Calculated properties

r2SCAN+rVV10 shifted to the HSE06 gap run on C7H5CuN6S in P21/c finished: refractive index at long wavelengths = 2.03, electronic permittivity = 4.11, refractive index at 589 nm = 2.14, birefringence at long wavelengths = 0.589, birefringence at 589 nm = 0.717, onset of direct absorption at 1 per μm = 1.74 eV
r²SCAN run on zinc manganese selenide (ZnMnSe2) in P3m1 finished: elastic constant (C11) = 84.3 GPa, elastic constant (C12) = 42.9 GPa, elastic constant (C13) = 40.1 GPa, elastic constant (C33) = 106 GPa, elastic constant (C44) = 17.2 GPa, elastic constant (C14) = -0.2 GPa